DFT results

r²SCAN predicts that the (041) surface of Fe5Co (space group Cmmm) has a surface energy of 2.8 J/m². r2SCAN+U predicts that the (101) surface of K2MnO3 (space group Cmcm) has a surface energy of 0.6 J/m². r²SCAN gives a tetragonal Zr3GeO8(1 1 2) slab (space group I-42m, no. 121) a surface energy of 1.5 J/m². r²SCAN gives a tetragonal Rh2LaB2C(1 1 2) slab (space group I4/mmm, no. 139) a surface energy of 1.6 J/m². r²SCAN predicts that a hexagonal Ti2GeN(10-11) slab (space group P6_3/mmc, no. 194) has a surface energy of 1.7 J/m². r²SCAN gives a cubic CdF2(1 1 1) slab a surface energy of 0.5 J/m². r²SCAN gives a L12 Mn3Ge(1 1 0) slab a surface energy of 1.6 J/m². r2SCAN+rVV10 gives an orthorhombic Bi2SnHg(0 1 0) slab (space group Pmmn, no. 59) a surface energy of 0.5 J/m². r²SCAN predicts that the (411) surface of SrAg9Al2 (space group I41/amd) has a surface energy of 1.0 J/m². r2SCAN+rVV10 predicts that the (0001) surface of Fe5Ge2 (space group R-3m) has a surface energy of 1.8 J/m². r²SCAN gives a monoclinic Fe13Ge2(1 0 -1) slab (space group C2/m, no. 12) a surface energy of 2.3 J/m². r2SCAN+rVV10 predicts that a monoclinic Sc2CaTe4(1 1 1) slab (space group P2/m, no. 10) has a surface energy of 0.4 J/m².